Computed values

HSE06 hybrid DFT predicts that substitutional molybdenum on the boron site (Mo_B) in cubic boron monoarsenide (space group F-43m, #216) (neutral, 1 unpaired electron) (remark: rough, as its electronic state depends on the k-points) has a d(Mo–As) for the 4 closest As atoms of 2.33 Å and a k_stretch(Mo–As) for the 4 nearest As atoms of 16.9 eV/Å².